Calculated properties

According to rev-vdW-DF2, the decomposition of adsorbed Mo(NH2)(PF3)4 to adsorbed Mo(NH2)(PF3)3 and PF3 over the Mo/N-terminated (001) surface of β-Mo2N (remark: this method puts whole depositions too far uphill) has a reaction energy with each species adsorbed separately of -0.80 eV. According to DD-r²SCAN, antisite N on the O sublattice complexed with an Al substitutional on Si in sinoite (Si2N2O) (in its lowest form at each charge) (remark: not checked against measurements) has a relaxation volume ΔV_rel of the 0 charge state of 10.3 Å^3. According to HSE06 on r²SCAN+rVV10 geometries, polar orthorhombic (Pca21) ZrO2 with Er on 6.25% of the cation sites and compensating vacancies on 1.56% of the O sites ((111) film at +2% biaxial strain, one quasi-random Zr30Er2O63 cell, uniform polarization reversal with oxygen crossing the cation planes, through Pbcm) (remark: not checked against measurements) has an activation barrier for ferroelectric switching of 177.5 meV per formula unit. According to optB88-vdW//rev-vdW-DF2, ZrCp2Cl adsorbed on Si-terminated ZrSi2(021) (axes c < a < b) (remark: the same calculation in rev-vdW-DF2 missed its lab check) has a ΔE_f [Zr(s), CH4(g), HCl(g), H2(g) reference] of 6.51 eV. At the transition-state theory on PBEsol with r²SCAN+rVV10's prefactor level, an isolated W adatom on Ta(110) whose top layer contains Mo at a fraction of 1/4 (remark: not checked against measurements; the added element's arrangement is assumed) shows an adatom hop rate per path along the easy diffusion direction at 25 °C of 7e-11 s⁻¹, an adatom hop rate per path along the easy diffusion direction at 100 °C of 2.3e-06 s⁻¹, an adatom hop rate per path along the easy diffusion direction at 250 °C of 0.34 s⁻¹ and an adatom hop rate per path along the easy diffusion direction at 400 °C of 240 s⁻¹. At the r²SCAN level, a Zr vacancy defect complexed with a Ta substitutional on Hf in HfZrO4 [Pc] (an ordered alloy, in its lowest form at each charge) (remark: not checked against measurements) shows a V_rel (q = -1, E_F = VBM) of 1.0 Å^3, a V_rel (q = -1, E_F = CBM) of -1.1 Å^3, a dE_f/dε_∥ ((001) biaxial strain, tension positive, charge state -1, E_F = E_VBM) of 115 meV/% and a formation energy change per unit tensile strain under [100] uniaxial stress, q = -1, E_F at the valence band maximum of 87 meV/%. At the HSE06 level, a N substitutional on O complexed with a C substitutional on O in sapphire (Al2O3) (in its lowest form at each charge) (remark: the supercell may bias an open shell's anisotropy; not checked against measurements) shows a lowest principal elastic dipole moment at charge 0 (positive sign: defect expands the lattice) of 0.3 eV, a middle principal value of the elastic dipole tensor P_ij at q = 0 (positive = expands the crystal) of 11.6 eV and a largest eigenvalue of the defect force-dipole tensor at charge 0 (positive when the defect expands the lattice) of 20.2 eV. At the ωB97M-V//ωB97X-D3(BJ) level, gaseous SiF3(hmds) (name: (bis(trimethylsilyl)amino)trifluorosilane) (remark: the ion is at best metastable) shows a Si 3p character of the excess-electron orbital in the relaxed anion of 41 %, a Si 3s character of the excess-electron orbital in the relaxed anion of 28 %, a F 2p character of the excess-electron orbital in the relaxed anion of 19 %, an excess-electron orbital weight outside the occupied free-atom shells (relaxed anion) of 6 % and a root-mean-square orbital radius r_rms of the excess electron (relaxed anion) of 1.8 Å. At the PBEsol on r²SCAN geometries level, a recoiling N atom in BN (hexagonal BN structure, bonded to 3 B, 192-atom cell at 0 K, at r2SCAN+rVV10's lattice, kicked about 3° off [0001], 88° from pointing at a bonded neighbour, on a line that passes 0.2 Å from the B atom 3.2 Å ahead, one trajectory after a recoil of 32.6 eV) (remark: not checked against measurements) shows a trajectory's peak potential energy above that of the defect-free crystal of 22.81 eV. According to rev-vdW-DF2, atomic H adsorbed on Rh(111) precovered with 1.9 hfac per nm² (1.57 nm² cell, hfac: hexafluoroacetylacetonate) (remark: this method missed its lab check on clean surfaces; the clean surface's cell may differ in width) has an adsorption energy relative to that on the clean surface (positive = destabilized) of 0.06 eV. According to HSE06, a Zn atom (bonded to 4 O at 1.89 to 1.98 Å; 3.9 Å from the defect's centre; 0.3 Å into the amorphous In3GaZn2O8 from the interface) at interstitial O (charge 0; 0.4 Å into the amorphous In3GaZn2O8 from the interface) in a stack of amorphous HfO2 film on amorphous In3GaZn2O8 (remark: one small model of the interface) has a ground-state IAO charge of Zn of 1.52 e. At the CCSD(T)//ωB97X-D3(BJ) level, gaseous AlMe2(dmp) (name: (3-dimethylaminopropyl)dimethylaluminium) (remark: not checked against measurements) shows a vertical ionization potential of 8.58 eV and an adiabatic ionization energy of 7.52 eV. At the LAK on r²SCAN geometries level, an In atom (bonded to 5 O; to 6 O without the defect; 2.23 Å from the defect) at an O vacancy (charge 0; the missing O was bonded to 4 In; nearest metals In at 1.7 Å, In at 2.2 Å, In at 2.4 Å, In at 2.8 Å and In at 3.3 Å) in amorphous indium gallium oxide with an atomic In:Ga ratio of 3:1 (remark: such values missed their lab check, which had only other elements; a learned potential made the glass; it may ionize in a larger cell) shows a ¹¹⁵In quadrupolar coupling constant C_Q of 177 MHz. At the HSE06 level, a Be substitutional on Ga complexed with antisite As on the Ga sublattice in GaAs (in its lowest form at each charge) shows a relaxation volume ΔV_rel of the 0 charge state of -6.5 Å^3, a biaxial strain coefficient of the formation energy, (001) plane, tensile strain positive, charge state q = 0 of 34 meV/%, a strain sensitivity of the defect formation energy under [110] uniaxial tensile stress, signed minimum over orientations (q = 0) of 11 meV/% and a highest slope of formation energy vs. tensile strain among defect orientations, uniaxial stress along [110], charge 0 of 22 meV/%. According to harmonic transition-state theory on RPBE//rev-vdW-DF2, SiCl2I2* dissociation to SiClI2* + Cl* over Si-terminated HfSi(210) (lattice constants b < c < a) (remark: it probably has a faster way to split) has a log10 of the reverse rate constant in s⁻¹ at 300 °C, per site at unit coverages of -0.1 and a common logarithm of the reaction probability per molecule striking the surface from the gas at 300 °C of 0.0. At the RPBE on r²SCAN geometries level, a Bi substitutional on N in MoN [Pnma] (rich limits set by the pure elements or spontaneous vacancies, ignoring other compounds) (remark: not checked against measurements; the perfect host can distort, which makes this less sure) shows a solution energy of Bi under Mo-rich conditions, relative to bulk Bi of 9.58 eV and a solution energy of Bi under N-rich conditions, relative to bulk Bi of 10.02 eV.